alpha-rubidium azide [I4/mcm] was studied in DFT (r2SCAN), where its mass density equals 2.84 g cm⁻³, its signed distance to the hull of all other phases (positive above) equals -19 meV/atom and its cohesive energy per atom equals 3.96 eV atom⁻¹. Experimentally, it has a density of 2.79 g/cm³ (tetragonal, 298 K).